Computed values

Task: estimate the r²SCAN+rVV10 result for the reaction CoCp2 → C10H9Co* + H* (by C-H scission; CoCp2 = bis(cyclopentadienyl)cobalt) at a full inhibitor layer of aniline (bound by aniline → C6H6N* + ½ H2; 2.0 per nm²) on clean Co(0001) (1.47 nm² cell) (remark: an unconfirmed saddle; the inhibitors move aside, over an unknown barrier).
Answer: Bader charge of the reacting Co atom at the transition state 0.05 e, Bader charge of the reacting C atom at the transition state -0.22 e and Bader charge of the reacting H atom at the transition state -0.10 e